We ran r2SCAN+rVV10 on a shorted capacitor of tetragonal (P4mm) PbTiO3 (001) on SrO-ended SrRuO3(001) and under Ir(001) (17 cation planes thick, ending in TiO2, cubic perovskite SrRuO3 and fcc Ir strained to fit the film, abrupt single-domain model, polarized away from the top interface) (remark: not checked against measurements; carriers spilled into the film in r2SCAN+rVV10, so barriers and fields reflect a pinned band edge, not the interface) and found that its electric field across the film thickness (negative when opposing the polarisation) is -2.8 MV/cm.
When a wurtzite-structured ZnO(0001) thin film with titanium (0001) top and bottom electrodes shorted together (8 cation planes thick, hcp Ti strained to fit the film, single domain) is calculated with PBEsol on r2SCAN+rVV10 geometries (remark: not checked against measurements; an electrode reconstructed; an interface reacted; carriers spilled into the film in r2SCAN+rVV10, so barriers and fields reflect a pinned band edge, not the interface), the electric field across the film thickness (negative when opposing the polarisation) is 2.7 MV/cm.
We ran TASK on r2SCAN+rVV10 geometries on a short-circuited Ru(0001)/Hf0.5Zr0.5O2(111)/Ru(0001) capacitor with a polar Pca2_1 film (6 cation planes thick, ordered alloy, hcp Ru strained to fit the film, abrupt single-domain model, polarization counted from cubic fluorite, with Ta in place of the metal of the electrode's first plane at its top interface, polarized away from the top interface) (remark: not checked against measurements; an electrode reconstructed) and found that its electric field across the film thickness (negative when opposing the polarisation) is 5.6 MV/cm.
We ran RPBE on r2SCAN+rVV10 geometries on a shorted capacitor of polar (Pca21) HfO2 (001) between W(110) electrodes (8 cation planes thick, bcc W strained to fit the film, abrupt single-domain model, polarization counted from cubic fluorite, with 1 O added for each outermost cation at its top interface, polarized toward the top interface) (remark: not checked against measurements) and found that its electric field across the film thickness (negative when opposing the polarisation) is 0.1 MV/cm.
We ran r2SCAN+rVV10 on a short-circuited Mo(110)/wurtzite Al0.67Sc0.33N(0001)/Mo(110) capacitor (8 cation planes thick, ordered alloy with zigzag chains of the rarer cation, bcc Mo strained to fit the film, abrupt single-domain model, with 1/3 H added for each outermost cation at its top interface, polarized away from the top interface) (remark: not checked against measurements) and found that its electric field across the film thickness (negative when opposing the polarisation) is 1.8 MV/cm.
We ran r2SCAN+rVV10 on a wurtzite-structured AlN(0001) thin film with ruthenium (0001) top and bottom electrodes shorted together (8 cation planes thick, hcp Ru strained to fit the film, abrupt single-domain model, with 1/3 N added for each outermost cation at its top interface, polarized toward the top interface) (remark: not checked against measurements) and found that its electric field across the film thickness (negative when opposing the polarisation) is -0.7 MV/cm.
When a short-circuited Ru(0001)/HfO2(111)/Ru(0001) capacitor with a polar Pca2_1 film (6 cation planes thick, hcp Ru strained to fit the film, abrupt single-domain model, polarization counted from cubic fluorite, with 1/2 F added for each outermost cation at its top interface, polarized away from the top interface) is calculated with LDA on r2SCAN+rVV10 geometries (remark: not checked against measurements), the electric field across the film thickness (negative when opposing the polarisation) is -1.6 MV/cm.
When a ferroelectric o-phase (Pca21) Hf0.5Zr0.5O2 (001) layer between two grounded O-terminated IrO2 (100) contacts (8 cation planes thick, ordered alloy, rutile IrO2 strained to fit the film, abrupt single-domain model, polarization counted from cubic fluorite, with 1/2 N added for each outermost cation at its top interface, polarized toward the top interface) is calculated with LDA on r2SCAN+rVV10 geometries (remark: not checked against measurements), the electric field across the film thickness (negative when opposing the polarisation) is -4.1 MV/cm.
When an MFM capacitor at 0 V (ferroelectric: Pca21 Hf0.5Zr0.5O2 (111), both electrodes: Rh (111)) (6 cation planes thick, ordered alloy, fcc Rh strained to fit the film, abrupt single-domain model, polarization counted from cubic fluorite, with 1/2 O removed and 1/2 N added for each outermost cation at its top interface, polarized away from the top interface) is calculated with TASK on r2SCAN+rVV10 geometries (remark: not checked against measurements), the electric field across the film thickness (negative when opposing the polarisation) is 2.4 MV/cm.
When a Pca2_1 Hf0.5Zr0.5O2(001) ferroelectric capacitor with HfN(110) top and bottom electrodes in short circuit (8 cation planes thick, ordered alloy, rock-salt HfN strained to fit the film, abrupt single-domain model, polarization counted from cubic fluorite) is calculated with RPBE on r2SCAN+rVV10 geometries (remark: not checked against measurements; the electrode is strained by up to 5.1%; a band edge may be pinned at the Fermi level), the electric field across the film thickness (negative when opposing the polarisation) is -2.8 MV/cm.
We ran TASK on r2SCAN+rVV10 geometries on a shorted capacitor of polar (Pca21) ZrO2 (001) between Ti-ended TiN(111) electrodes (8 cation planes thick, rock-salt TiN strained to fit the film, abrupt single-domain model, polarization counted from cubic fluorite, with 1/2 F added for each outermost cation at its top interface, polarized away from the top interface) (remark: not checked against measurements; a band edge is near the Fermi level in r2SCAN+rVV10, so carriers may spill into the film) and found that its electric field across the film thickness (negative when opposing the polarisation) is -4.3 MV/cm.
When a short-circuited Mo(110)/HfO2(001)/Mo(110) capacitor with a polar Pca2_1 film (8 cation planes thick, bcc Mo strained to fit the film, abrupt single-domain model, polarization counted from cubic fluorite, with 1/2 H added for each outermost cation at its top interface, polarized toward the top interface) is calculated with r2SCAN+rVV10 (remark: not checked against measurements), the electric field across the film thickness (negative when opposing the polarisation) is 1.8 MV/cm.
When a shorted capacitor of polar (Pca21) Hf0.5Zr0.5O2 (001) between RuAl(110) electrodes (8 cation planes thick, ordered alloy, CsCl-type RuAl strained to fit the film, abrupt single-domain model, polarization counted from cubic fluorite, with 1/2 F added for each outermost cation at its top interface, polarized toward the top interface) is calculated with PBEsol on r2SCAN+rVV10 geometries (remark: not checked against measurements), the electric field across the film thickness (negative when opposing the polarisation) is 2.4 MV/cm.
We ran LDA on r2SCAN+rVV10 geometries on a ferroelectric o-phase (Pca21) Hf0.5Zr0.5O2 (001) layer between two grounded O-terminated RuO2 (100) contacts (8 cation planes thick, ordered alloy, rutile RuO2 strained to fit the film, abrupt single-domain model, polarization counted from cubic fluorite, with 1 O removed for each outermost cation at its top interface, polarized away from the top interface) (remark: not checked against measurements; an electrode reconstructed; sensitive to spin) and found that its electric field across the film thickness (negative when opposing the polarisation) is -2.4 MV/cm.
We ran PBEsol on r2SCAN+rVV10 geometries on a T-phase (P4mm) PbZr0.5Ti0.5O3 (001) layer between two grounded Cr (001) contacts (16 cation planes thick, ending in (Zr,Ti)O2 below and PbO above, ordered alloy, bcc Cr strained to fit the film, abrupt single-domain model, polarized toward the top interface) (remark: not checked against measurements; sensitive to spin; a band edge may be pinned at the Fermi level) and found that its electric field across the film thickness (negative when opposing the polarisation) is -0.4 MV/cm.
We ran r2SCAN+rVV10 on a short-circuited Pd(110)/wurtzite Al0.67Sc0.33N(0001)/Pd(110) capacitor (8 cation planes thick, ordered alloy with zigzag chains of the rarer cation, fcc Pd strained to fit the film, abrupt single-domain model) (remark: not checked against measurements; the electrode is strained by up to 5.6%; an electrode reconstructed) and found that its electric field across the film thickness (negative when opposing the polarisation) is -4.5 MV/cm.